Relaxed structures from a DFT study of an O vacancy near the interface of orthorhombic HfO2(100) on amorphous SiO2

They can include metastable forms and reference structures, such as a clean host or a free molecule. Learned potentials proposed many of the starting structures, and made any amorphous part.

A periodic cell (Hf50O173Si37), relaxed in r2SCAN:
260
Lattice="11.2608 0 0 0.0512 11.2991 0 0 0 25.829" pbc="T T T"
O 9.644 7.989 0.004
O 11.161 10.238 0.028
O 6.704 1.09 0.136
O 2.872 6.025 0.167
O 4.933 7.652 0.215
O 9.27 1.917 0.299
O 0.338 6.774 0.327
O 7.235 8.853 0.268
O 4.853 4.149 0.421
O 2.447 10.927 0.385
Hf 2.407 1.851 0.942
Hf 9.075 4.126 0.95
Hf 1.089 4.965 0.951
Hf 3.546 9.303 1.084
Hf 11.254 8.59 1.182
Hf 6.807 10.701 1.248
Hf 4.619 5.883 1.286
Hf 10.428 0.623 1.431
Hf 5.878 2.8 1.352
Hf 8.199 7.391 1.401
O 8.758 10.71 1.744
O 4.227 1.598 1.779
O 10.868 3.691 1.837
O 6.558 6.189 1.868
O 1.854 8.426 1.889
O 0.954 1.097 2.445
O 7.676 3.326 2.414
O 2.022 3.402 2.43
O 5.324 10.056 2.393
O 8.865 5.595 2.57
O 4.156 7.885 2.642
O 9.899 7.909 2.55
O 6.47 1.02 2.717
O 3.224 5.572 2.663
O 11.001 10.2 2.667
O 0.728 6.108 2.946
O 5.296 3.992 3.035
O 7.487 8.628 2.998
O 3.024 10.674 3.02
O 9.771 1.623 3.114
Hf 4.601 0.518 3.598
Hf 0.27 2.847 3.606
Hf 7.038 5.103 3.637
Hf 2.422 7.301 3.61
Hf 9.245 9.666 3.705
Hf 7.923 1.816 4.01
Hf 3.423 4.063 4.014
Hf 10.273 6.285 4.01
Hf 5.638 8.562 3.957
Hf 1.268 10.842 3.972
O 3.482 1.963 4.454
O 10.301 4.222 4.511
O 5.801 6.498 4.474
O 1.246 8.749 4.495
O 8.068 11.057 4.524
O 0.509 1.29 5.011
O 7.271 3.562 5.043
O 9.531 8.082 5.045
O 5.047 10.321 5.013
O 2.736 5.809 5.115
O 1.67 3.54 5.213
O 8.435 5.813 5.196
O 3.924 8.055 5.237
O 10.674 10.344 5.243
O 6.149 1.3 5.297
O 4.653 4.251 5.723
O 0.168 6.508 5.73
O 6.916 8.79 5.686
O 2.453 11.043 5.718
O 9.123 2.023 5.755
Hf 2.293 1.799 6.268
Hf 9.073 4.079 6.275
Hf 4.555 6.329 6.266
Hf 0.077 8.602 6.251
Hf 6.825 10.859 6.266
Hf 10.325 0.632 6.59
Hf 5.835 2.873 6.644
Hf 8.088 7.404 6.582
Hf 3.642 9.642 6.599
Hf 1.359 5.111 6.656
O 6.401 6.202 7.105
O 1.915 8.516 7.124
O 4.112 1.733 7.176
O 10.894 3.953 7.164
O 8.639 10.787 7.165
O 0.829 1.129 7.574
O 9.868 7.933 7.629
O 5.399 10.199 7.64
O 7.608 3.433 7.687
O 3.151 5.636 7.681
O 8.754 5.663 7.816
O 4.27 7.941 7.837
O 11.001 10.17 7.792
O 6.504 1.142 7.934
O 1.984 3.372 7.916
O 0.767 6.23 8.349
O 7.505 8.529 8.331
O 9.734 1.738 8.413
O 5.245 3.928 8.423
O 3.076 10.773 8.364
Hf 4.727 0.643 8.935
Hf 0.166 2.867 8.941
Hf 6.93 5.2 8.891
Hf 2.505 7.399 8.861
Hf 9.201 9.705 8.858
Hf 1.227 10.778 9.122
Hf 10.169 6.406 9.169
Hf 7.899 1.935 9.309
Hf 3.416 4.019 9.331
Hf 5.686 8.675 9.277
O 1.21 8.724 9.639
O 5.681 6.579 9.67
O 10.26 4.323 9.824
O 3.513 1.949 9.969
O 8.294 11.26 9.969
O 0.636 1.21 10.077
O 2.725 5.811 10.238
O 9.568 8.144 10.214
O 5.138 10.437 10.237
O 10.67 10.346 10.323
O 7.329 3.676 10.38
O 8.366 5.962 10.368
O 3.873 8.169 10.51
O 6.145 1.457 10.577
O 1.592 3.53 10.604
O 6.997 8.949 10.943
O 4.662 4.292 11.03
O 11.26 6.547 11.005
O 2.252 10.806 11.09
Hf 4.451 6.381 11.419
Hf 0.133 8.653 11.419
Hf 2.162 1.545 11.487
Hf 9.027 4.263 11.477
Hf 9.92 0.447 11.593
Hf 6.713 10.954 11.643
Hf 1.232 5.258 11.827
Hf 8.214 7.542 11.818
Hf 5.912 3.039 12.088
O 6.369 6.349 12.136
O 1.824 8.217 12.28
Hf 3.352 9.48 12.274
O 10.812 3.982 12.488
O 0.268 1.48 12.561
O 8.445 11.128 12.569
O 3.012 5.788 12.804
O 3.459 0.976 12.929
O 9.871 8.179 12.86
O 10.962 10.318 12.882
O 8.768 5.794 12.959
O 5.188 10.348 13.05
O 6.074 1.262 13.098
O 4.606 7.722 13.141
O 1.893 3.259 13.231
O 7.46 3.795 13.206
Si 0.275 2.858 13.381
O 7.282 8.256 13.524
O 4.535 3.4 13.553
Si 6.091 7.214 13.55
Si 4.78 0.498 13.752
O 0.8 5.834 13.752
Si 10.323 9.292 13.981
Si 7.81 5.144 14.122
O 2.744 9.85 14.152
Si 2.282 6.104 14.294
Si 3.158 3.488 14.352
O 6.473 5.995 14.598
O 11.003 2.679 14.846
O 0.333 8.728 14.791
O 2.888 4.864 15.148
Si 1.907 8.911 15.147
O 9.197 9.627 15.096
O 2.553 7.42 15.163
O 4.759 0.668 15.379
O 2.842 2.326 15.442
O 8.701 4.975 15.454
O 0.403 0.296 15.951
Si 11.039 1.761 16.174
Si 4.089 1.823 16.336
O 9.499 7.36 16.394
O 5.026 3.159 16.493
O 9.488 1.553 16.584
Si 9.205 8.951 16.586
Si 9.404 5.776 16.687
O 1.835 9.509 16.672
O 10.801 5.024 17.025
Si 0.604 10.456 17.121
O 7.473 3.098 17.245
O 0.562 2.629 17.291
O 7.78 9.156 17.388
O 10.45 9.663 17.368
Si 6.015 3.601 17.695
O 3.673 1.393 17.85
Si 8.657 2.184 17.813
Si 11.056 3.814 18.089
O 6.077 5.176 18.1
O 8.62 5.584 18.071
O 0.948 11.277 18.477
O 7.989 0.985 18.653
O 9.694 3.11 18.66
Si 7.067 8.919 18.856
O 5.551 2.775 19.003
Si 7.32 5.817 18.963
O 5.453 9.069 19.148
Si 4.253 1.865 19.31
O 0.678 4.321 19.317
O 7.295 7.386 19.263
O 1.269 6.903 19.667
Si 8.419 0.106 19.934
O 7.793 9.945 19.875
Si 0.337 10.943 19.936
O 10.052 11.298 19.974
O 4.734 0.565 20.115
O 0.518 9.362 20.09
Si 1.162 5.435 20.348
O 3.288 2.673 20.355
O 7.46 5.068 20.381
O 3.071 8.743 20.378
Si 1.542 8.233 20.556
Si 4.681 8.795 20.572
O 2.632 5.111 20.904
O 0.987 0.477 21.111
O 7.984 0.897 21.249
O 5.081 4.367 21.169
O 5.178 7.439 21.313
Si 3.57 3.914 21.399
O 0.181 5.514 21.64
Si 4.696 0.195 21.696
Si 6.581 4.63 21.66
O 5.068 9.923 21.677
O 1.095 7.923 22.088
O 7.228 3.277 22.238
O 3.265 0.456 22.337
Si 7.242 1.683 22.409
Si 1.694 0.684 22.532
O 5.749 1.082 22.54
O 6.493 5.78 22.802
Si 0.457 6.607 22.811
Si 5.454 7.027 22.86
O 3.389 3.681 23
O 1.399 2.16 23.132
O 4.076 6.692 23.623
O 1.241 10.901 23.642
O 10.356 6.767 23.659
O 6.164 8.225 23.719
O 8.099 1.422 23.762
O 1.609 6.189 23.85
Si 2.526 2.863 24.108
Si 2.815 6.954 24.64
O 3.323 1.746 24.941
O 2.64 8.483 25.139
Si 10.144 6.44 25.248
Si 5.864 8.686 25.221
Si 1.148 11.079 25.228
Si 7.905 1.935 25.254
O 1.884 3.588 25.472
O 10.637 4.789 25.5
O 7.411 3.435 25.611
O 5.192 10.111 25.605
O 0.589 1.248 25.751
O 8.598 5.896 25.797

A periodic cell (Hf50O173Si37, charge -1, net moment 1 μB), relaxed in r2SCAN:
260
Lattice="11.2608 0 0 0.0512 11.2991 0 0 0 25.829" pbc="T T T"
O 9.638 7.967 0.008
O 11.156 10.214 0.033
O 6.7 1.065 0.132
O 2.866 6.005 0.155
O 4.922 7.635 0.221
O 9.265 1.881 0.273
O 0.336 6.757 0.322
O 7.227 8.835 0.274
O 4.857 4.135 0.411
O 2.442 10.911 0.388
Hf 2.398 1.832 0.947
Hf 9.067 4.101 0.945
Hf 1.086 4.949 0.962
Hf 3.539 9.293 1.106
Hf 11.247 8.568 1.192
Hf 5.872 2.78 1.346
Hf 4.61 5.863 1.289
Hf 6.802 10.684 1.261
Hf 10.418 0.604 1.436
Hf 8.192 7.37 1.409
O 8.752 10.692 1.745
O 4.221 1.581 1.778
O 10.86 3.665 1.829
O 6.549 6.175 1.867
O 1.847 8.406 1.891
O 0.947 1.077 2.447
O 7.666 3.304 2.403
O 2.013 3.381 2.422
O 5.317 10.034 2.401
O 8.855 5.575 2.567
O 9.892 7.888 2.557
O 6.46 1.001 2.718
O 3.2 5.553 2.65
O 4.147 7.864 2.65
O 10.991 10.181 2.674
O 0.714 6.087 2.942
O 5.285 3.984 3.021
O 7.481 8.609 3
O 3.016 10.654 3.017
O 9.759 1.604 3.109
Hf 4.595 0.497 3.609
Hf 0.259 2.828 3.61
Hf 7.032 5.084 3.64
Hf 2.413 7.286 3.623
Hf 9.242 9.642 3.723
Hf 7.916 1.791 4.019
Hf 3.415 4.048 4.011
Hf 10.264 6.265 4.022
Hf 5.633 8.54 3.97
Hf 1.259 10.823 3.984
O 3.481 1.951 4.448
O 10.283 4.2 4.501
O 5.795 6.475 4.475
O 1.238 8.734 4.497
O 8.059 11.032 4.526
O 0.499 1.274 5.013
O 7.259 3.539 5.032
O 5.039 10.3 5.016
O 2.738 5.792 5.109
O 9.522 8.062 5.056
O 1.657 3.529 5.187
O 8.429 5.79 5.202
O 3.919 8.037 5.242
O 6.146 1.272 5.299
O 10.67 10.325 5.256
O 4.641 4.231 5.718
O 0.168 6.493 5.721
O 6.909 8.762 5.69
O 2.447 11.027 5.715
O 9.118 2 5.753
Hf 2.281 1.791 6.271
Hf 9.062 4.057 6.284
Hf 4.552 6.316 6.28
Hf 0.073 8.585 6.277
Hf 6.814 10.827 6.281
Hf 10.319 0.611 6.617
Hf 5.811 2.851 6.642
Hf 8.086 7.379 6.611
Hf 3.622 9.625 6.62
Hf 1.363 5.099 6.654
O 10.89 3.95 7.142
O 6.395 6.171 7.115
O 1.912 8.475 7.122
O 4.103 1.7 7.166
O 8.631 10.767 7.175
O 0.824 1.123 7.582
O 9.874 7.9 7.64
O 5.385 10.175 7.643
O 7.591 3.402 7.67
O 3.152 5.62 7.679
O 8.736 5.639 7.833
O 4.264 7.916 7.838
O 11.004 10.158 7.817
O 6.476 1.116 7.93
O 2 3.357 7.857
O 0.765 6.192 8.349
O 7.502 8.513 8.326
O 9.716 1.724 8.412
O 5.247 3.894 8.428
O 3.053 10.752 8.37
Hf 0.185 2.865 8.924
Hf 6.918 5.164 8.915
Hf 2.505 7.37 8.889
Hf 9.215 9.671 8.878
Hf 4.68 0.641 8.969
Hf 10.182 6.339 9.205
Hf 1.224 10.79 9.204
Hf 7.861 1.881 9.257
Hf 3.403 4.004 9.345
Hf 5.673 8.655 9.28
O 1.215 8.699 9.649
O 5.685 6.558 9.673
O 10.181 4.256 9.8
O 3.484 1.957 9.964
O 8.293 11.239 9.963
O 0.581 1.23 10.094
O 9.562 8.093 10.214
O 5.111 10.414 10.239
O 2.742 5.79 10.251
O 7.38 3.596 10.395
O 8.344 5.937 10.404
O 10.673 10.289 10.351
O 1.537 3.544 10.47
O 3.865 8.163 10.508
O 6.133 1.425 10.566
O 6.981 8.925 10.922
O 4.668 4.287 11.035
O 11.281 6.468 11.018
O 2.229 10.834 11.111
Hf 4.431 6.393 11.442
Hf 0.141 8.573 11.427
Hf 9.004 4.288 11.538
Hf 2.091 1.666 11.589
Hf 6.684 10.924 11.639
Hf 9.91 0.375 11.669
Hf 8.199 7.546 11.825
Hf 1.255 5.126 11.933
Hf 5.887 3.032 12.118
O 6.357 6.371 12.155
O 1.827 8.258 12.31
Hf 3.322 9.546 12.304
O 10.82 3.976 12.429
O 0.291 1.424 12.557
O 8.411 10.984 12.559
O 3.012 5.867 12.828
O 3.502 0.952 12.9
O 2.17 3.332 12.934
O 9.873 8.14 12.871
O 10.946 10.284 12.906
O 8.763 5.814 12.995
O 6.118 1.241 13.094
O 5.2 10.339 13.076
Si 10.536 2.546 13.235
O 7.41 3.857 13.199
O 4.601 7.763 13.15
O 7.28 8.282 13.521
O 4.664 3.413 13.636
Si 6.076 7.254 13.558
Si 4.808 0.507 13.754
O 0.793 5.857 13.785
Si 10.311 9.253 13.994
Si 7.774 5.178 14.143
Si 3.161 3.494 14.229
O 2.726 9.865 14.198
Si 2.275 6.113 14.327
O 6.461 6.052 14.626
O 11.139 2.719 14.737
O 0.317 8.715 14.825
O 2.9 4.843 15.106
O 9.172 9.599 15.093
O 2.541 7.425 15.216
Si 1.891 8.916 15.185
O 4.782 0.693 15.38
O 2.856 2.338 15.351
O 8.664 4.984 15.478
O 0.397 0.316 15.926
Si 11.097 1.826 16.061
Si 4.071 1.866 16.29
O 9.482 7.361 16.432
O 9.528 1.649 16.473
O 5.03 3.177 16.515
Si 9.181 8.953 16.59
Si 9.394 5.773 16.703
O 1.79 9.53 16.709
O 10.802 5.04 17.024
Si 0.557 10.501 17.112
O 0.61 2.662 17.219
O 7.484 3.076 17.28
O 7.749 9.151 17.384
O 10.403 9.703 17.369
Si 6.024 3.573 17.719
O 3.63 1.434 17.81
Si 8.717 2.174 17.756
Si 11.094 3.807 18.05
O 6.085 5.144 18.148
O 8.628 5.562 18.099
O 0.796 0.044 18.474
O 8.126 0.912 18.566
O 9.746 3.082 18.633
Si 7.049 8.908 18.849
O 5.556 2.721 19.015
Si 7.33 5.804 18.988
O 5.433 9.033 19.135
Si 4.218 1.852 19.279
O 0.706 4.301 19.297
O 7.303 7.38 19.267
O 1.273 6.879 19.656
Si 8.421 0.094 19.917
O 7.743 9.957 19.869
Si 0.324 10.932 19.943
O 0.567 9.355 20.02
O 4.642 0.522 20.075
O 10.033 11.203 20.128
Si 1.167 5.413 20.339
O 3.287 2.672 20.35
O 7.474 5.08 20.421
O 3.078 8.703 20.403
Si 1.541 8.212 20.54
Si 4.685 8.774 20.572
O 2.634 5.105 20.916
O 1.006 0.456 21.108
O 7.927 0.971 21.159
O 5.085 4.362 21.174
O 5.198 7.428 21.319
Si 3.574 3.904 21.399
O 0.177 5.496 21.627
Si 4.671 0.181 21.662
Si 6.578 4.635 21.684
O 5.08 9.916 21.657
O 1.043 7.923 22.061
O 7.22 3.29 22.28
O 3.261 0.42 22.356
Si 7.218 1.69 22.381
Si 1.692 0.662 22.538
O 5.72 1.097 22.48
O 6.482 5.777 22.832
Si 0.439 6.597 22.797
Si 5.448 7.027 22.872
O 3.389 3.663 23
O 1.401 2.14 23.132
O 4.063 6.697 23.618
O 1.227 10.883 23.646
O 8.063 1.38 23.735
O 10.342 6.742 23.655
O 6.153 8.228 23.727
O 1.601 6.198 23.831
Si 2.525 2.846 24.111
Si 2.802 6.95 24.641
O 3.322 1.732 24.945
O 2.63 8.476 25.146
Si 7.896 1.904 25.234
Si 10.139 6.419 25.249
Si 5.853 8.674 25.235
Si 1.141 11.058 25.234
O 1.879 3.572 25.471
O 10.633 4.771 25.5
O 7.411 3.406 25.593
O 5.181 10.098 25.62
O 0.583 1.228 25.752
O 8.591 5.875 25.796

A periodic cell (Hf50O173Si37), relaxed in r2SCAN:
260
Lattice="11.2608 0 0 0.0512 11.2991 0 0 0 25.829" pbc="T T T"
O 9.636 7.961 0
O 11.152 10.214 0.039
O 2.86 6.004 0.143
O 6.688 1.069 0.159
O 4.922 7.637 0.211
O 9.257 1.89 0.301
O 0.334 6.751 0.315
O 7.227 8.832 0.271
O 4.838 4.123 0.43
O 2.439 10.907 0.387
Hf 2.398 1.829 0.939
Hf 1.083 4.944 0.95
Hf 9.065 4.101 0.952
Hf 3.534 9.279 1.076
Hf 11.242 8.561 1.184
Hf 4.603 5.868 1.274
Hf 6.796 10.675 1.261
Hf 10.416 0.599 1.439
Hf 5.866 2.778 1.363
Hf 8.188 7.365 1.399
O 4.214 1.574 1.788
O 10.859 3.67 1.842
O 8.748 10.69 1.755
O 6.543 6.167 1.869
O 1.844 8.405 1.888
O 7.667 3.3 2.419
O 2.014 3.377 2.429
O 5.306 10.034 2.399
O 0.942 1.075 2.458
O 3.202 5.554 2.647
O 8.852 5.572 2.574
O 4.148 7.859 2.639
O 9.885 7.884 2.552
O 6.458 0.993 2.734
O 10.99 10.175 2.681
O 0.715 6.092 2.948
O 5.284 3.97 3.045
O 7.476 8.611 2.998
O 3.008 10.654 3.037
O 9.761 1.599 3.123
Hf 4.584 0.493 3.606
Hf 0.259 2.823 3.609
Hf 7.03 5.077 3.638
Hf 2.41 7.288 3.61
Hf 9.238 9.637 3.715
Hf 7.916 1.786 4.019
Hf 3.408 4.046 4.002
Hf 10.264 6.262 4.016
Hf 5.626 8.539 3.956
Hf 1.252 10.822 3.987
O 3.481 1.949 4.468
O 10.286 4.196 4.512
O 5.798 6.476 4.483
O 1.233 8.732 4.501
O 8.063 11.024 4.542
O 0.497 1.274 5.038
O 7.259 3.532 5.037
O 5.04 10.295 5.019
O 2.741 5.795 5.109
O 9.523 8.057 5.053
O 1.656 3.529 5.196
O 8.429 5.783 5.207
O 3.915 8.04 5.233
O 6.147 1.263 5.311
O 10.662 10.324 5.276
O 4.635 4.234 5.726
O 0.166 6.49 5.729
O 6.91 8.756 5.69
O 2.437 11.026 5.734
O 9.12 1.993 5.77
Hf 2.278 1.79 6.272
Hf 9.07 4.049 6.277
Hf 4.557 6.32 6.265
Hf 0.076 8.579 6.273
Hf 6.816 10.811 6.268
Hf 10.323 0.609 6.63
Hf 5.796 2.85 6.619
Hf 1.372 5.101 6.647
Hf 8.091 7.372 6.598
Hf 3.621 9.622 6.609
O 6.401 6.155 7.126
O 1.918 8.467 7.121
O 4.094 1.699 7.179
O 10.896 3.962 7.162
O 8.62 10.798 7.217
O 0.826 1.126 7.627
O 9.873 7.898 7.636
O 5.379 10.177 7.65
O 7.578 3.397 7.656
O 3.167 5.613 7.684
O 8.739 5.625 7.839
O 4.281 7.914 7.823
O 10.994 10.159 7.839
O 6.45 1.109 7.926
O 2.007 3.362 7.867
O 7.509 8.522 8.31
O 9.713 1.77 8.439
O 5.266 3.875 8.444
O 0.782 6.195 8.355
O 3.046 10.74 8.388
Hf 0.198 2.872 8.928
Hf 6.916 5.156 8.901
Hf 2.527 7.37 8.874
Hf 9.209 9.66 8.888
Hf 4.656 0.626 8.975
Hf 7.818 1.857 9.18
Hf 10.197 6.318 9.181
Hf 1.216 10.796 9.22
Hf 3.415 4.005 9.335
Hf 5.679 8.671 9.262
O 1.246 8.7 9.646
O 5.71 6.571 9.663
O 10.201 4.242 9.836
O 8.337 0.031 10.01
O 3.474 1.954 9.97
O 0.491 1.225 10.166
O 9.59 8.06 10.193
O 2.761 5.785 10.258
O 5.125 10.415 10.261
O 7.51 3.513 10.435
O 8.332 5.946 10.401
O 10.693 10.223 10.37
O 1.554 3.533 10.488
O 3.89 8.164 10.48
O 6.146 1.426 10.569
O 7.063 8.991 10.864
O 4.728 4.296 11.018
O 11.289 6.436 11.022
O 2.234 10.861 11.116
Hf 4.46 6.404 11.425
Hf 0.184 8.505 11.419
Hf 2.113 1.675 11.602
Hf 9.023 4.387 11.566
Hf 10.047 0.286 11.717
Hf 6.732 10.948 11.652
Hf 8.211 7.587 11.803
Hf 1.314 5.135 11.944
Hf 5.917 3.043 12.13
O 6.384 6.422 12.142
O 1.883 8.232 12.278
Hf 3.362 9.554 12.281
O 10.836 4.032 12.468
O 8.471 11.02 12.573
O 0.339 1.413 12.664
O 3.079 5.857 12.839
O 3.553 1 12.879
O 9.887 8.158 12.852
O 11.02 10.255 12.933
O 2.174 3.348 12.955
O 8.775 5.879 13.013
O 6.168 1.262 13.111
Si 10.539 2.569 13.141
O 4.617 7.81 13.112
O 5.227 10.369 13.065
O 7.447 3.908 13.195
Si 6.092 7.316 13.538
O 7.285 8.357 13.478
O 4.685 3.432 13.63
Si 4.841 0.533 13.754
O 0.852 5.889 13.779
Si 10.349 9.221 14.01
Si 3.186 3.507 14.242
Si 7.778 5.233 14.155
O 2.733 9.88 14.152
Si 2.334 6.13 14.333
O 6.468 6.121 14.612
O 10.766 2.654 14.731
O 0.36 8.663 14.812
O 2.93 4.853 15.121
O 9.211 9.592 15.095
O 2.618 7.45 15.201
Si 1.93 8.925 15.164
O 2.859 2.34 15.338
O 4.791 0.705 15.376
O 8.649 5.013 15.487
O 0.355 0.307 15.888
Si 10.951 1.769 16.062
Si 4.069 1.871 16.293
O 9.481 7.372 16.439
O 5.017 3.191 16.502
O 9.443 1.488 16.598
Si 9.2 8.965 16.607
Si 9.386 5.789 16.719
O 1.827 9.565 16.668
O 10.793 5.053 17.019
O 0.521 2.659 17.134
Si 0.583 10.511 17.092
O 7.467 3.094 17.27
O 7.771 9.179 17.397
O 10.446 9.692 17.364
Si 6.005 3.596 17.71
O 3.626 1.435 17.806
Si 8.65 2.166 17.821
Si 11.066 3.802 18.027
O 6.074 5.169 18.13
O 8.622 5.566 18.109
O 0.854 0.044 18.45
O 9.721 3.089 18.629
O 7.975 0.993 18.691
Si 7.053 8.916 18.858
O 5.527 2.755 19.006
Si 7.316 5.812 18.987
O 5.434 9.04 19.132
Si 4.211 1.859 19.277
O 0.709 4.277 19.261
O 7.303 7.387 19.262
O 1.245 6.869 19.631
O 7.75 9.945 19.892
Si 0.33 10.938 19.906
Si 8.408 0.091 19.951
O 0.559 9.358 20.004
O 10.036 11.238 19.981
O 4.657 0.533 20.069
O 3.266 2.663 20.347
Si 1.154 5.398 20.309
O 7.452 5.074 20.412
O 3.067 8.678 20.379
Si 1.524 8.201 20.516
Si 4.673 8.765 20.56
O 2.624 5.102 20.888
O 0.967 0.45 21.107
O 5.07 4.346 21.182
O 8.006 0.881 21.277
O 5.197 7.423 21.309
Si 3.554 3.901 21.39
O 0.17 5.476 21.606
Si 4.661 0.179 21.654
Si 6.567 4.615 21.679
O 5.048 9.91 21.651
O 1.025 7.909 22.038
O 3.245 0.431 22.333
O 7.22 3.263 22.252
Si 7.222 1.667 22.406
Si 1.674 0.657 22.527
O 5.721 1.079 22.479
O 6.474 5.759 22.828
Si 0.429 6.581 22.774
Si 5.449 7.017 22.859
O 3.359 3.667 22.993
O 1.379 2.13 23.134
O 4.061 6.696 23.61
O 10.337 6.721 23.645
O 1.225 10.877 23.645
O 6.159 8.216 23.718
O 8.049 1.389 23.776
O 1.593 6.193 23.815
Si 2.507 2.841 24.102
Si 2.795 6.943 24.622
O 3.311 1.731 24.94
O 2.625 8.468 25.138
Si 10.136 6.412 25.239
Si 5.858 8.672 25.22
Si 1.136 11.056 25.231
Si 7.884 1.911 25.265
O 1.868 3.566 25.47
O 10.628 4.763 25.504
O 7.396 3.412 25.622
O 5.185 10.095 25.611
O 0.578 1.224 25.759
O 8.588 5.87 25.798
